DFT results

monoclinic BaCuZn (C2/m, monoclinic) was studied in r²SCAN, where its reflectance (λ = 450 nm) equals 46 %, its reflectance (λ = 550 nm) equals 60 %, its reflectance (λ = 633 nm) equals 62 % and its reflectance (λ = 650 nm) equals 62 %.
monoclinic LaRh2Bi2 (P21/m, monoclinic) was studied in r²SCAN, where its reflectance (λ = 450 nm) equals 41 %, its reflectance (λ = 550 nm) equals 44 %, its reflectance (λ = 633 nm) equals 47 % and its reflectance (λ = 650 nm) equals 47 %.
hexagonal BaAuZn (P63/mmc, hexagonal) was studied in r²SCAN, where its reflectance (λ = 450 nm) equals 55 %, its reflectance (λ = 550 nm) equals 60 %, its reflectance (λ = 633 nm) equals 58 % and its reflectance (λ = 650 nm) equals 57 %.
Within r²SCAN, monoclinic Ag2Au6Sn (C2/m, monoclinic) is found to have a reflectance (λ = 450 nm) of 58 %, a reflectance (λ = 550 nm) of 71 %, a reflectance (λ = 633 nm) of 78 % and a reflectance (λ = 650 nm) of 78 %.